{"formula": "monoclinic SnHfTe2Se2", "sg": "C2", "case": "+1.5% uniaxial deformation along [100]", "xc": "r²SCAN", "cell volume per atom [A^3/atom]": 37.1}
{"formula": "monoclinic Zn2GeSiN4", "sg": "Pc", "case": "(010) plane strained biaxially by +3%", "xc": "GGA-PBEsol", "cell volume per atom [A^3/atom]": 11.2}
{"formula": "SnGe", "sg": "P3m1", "case": "-1% biaxial strain in the (0001) plane", "xc": "DFT-LDA", "cell volume per atom [A^3/atom]": 27.8}
{"formula": "hexagonal Sr2BaCl6", "sg": "P-6", "case": "(0001) plane strained biaxially by -4.5%", "xc": "GGA-PBEsol", "cell volume per atom [A^3/atom]": 24.5}
{"formula": "Sm3CoGaS7", "sg": "P63", "xc": "GGA-PBE", "cell volume per atom [A^3/atom]": 21.1}
{"formula": "trigonal NbMnP2", "sg": "P-3m1", "xc": "GGA-PBE", "cell volume per atom [A^3/atom]": 14.5}
{"formula": "orthorhombic MoTiN2", "sg": "Pmm2", "xc": "BLYP", "cell volume per atom [A^3/atom]": 10.3}
{"formula": "monoclinic Si2CGe", "sg": "Pm", "case": "(001) plane strained biaxially by -0.75%", "xc": "GGA-PBE", "cell volume per atom [A^3/atom]": 15.0}
{"formula": "CdZn2Se3", "sg": "P3m1", "case": "+1% uniaxial strain along [11-20]", "xc": "GGA-PBE", "cell volume per atom [A^3/atom]": 25.6}
{"formula": "tetragonal Ag3Pd", "sg": "I4/mmm", "case": "+3% uniaxial deformation along [001]", "xc": "DFT-LDA", "cell volume per atom [A^3/atom]": 15.6}
{"formula": "AlB4P5", "sg": "Cm", "xc": "PET-OMat-S (machine-learned potential)", "cell volume per atom [A^3/atom]": 13.3}
{"formula": "tetragonal TiHgK2Te4", "sg": "I-42m", "case": "(001) plane strained biaxially by -3%", "xc": "GGA-PBE", "cell volume per atom [A^3/atom]": 33.1}
{"formula": "famatinite Ga0.75Al0.25As", "case": "+1% uniaxial deformation along [100]", "xc": "GFN1-xTB (tight binding)", "cell volume per atom [A^3/atom]": 23.5}
{"formula": "orthorhombic Sn2CSi5", "sg": "Cmm2", "case": "-1.5% uniaxial deformation along [010]", "xc": "revPBE+D3(BJ)", "cell volume per atom [A^3/atom]": 19.6}
{"formula": "CuAu-ordered GaAlAs2", "sg": "P-4m2", "case": "+1% biaxial strain in the (001) plane", "xc": "GFN1-xTB (tight binding)", "cell volume per atom [A^3/atom]": 23.0}
{"formula": "tetragonal WLi4O4", "sg": "I4/mmm", "xc": "DFT-LDA", "cell volume per atom [A^3/atom]": 10.2}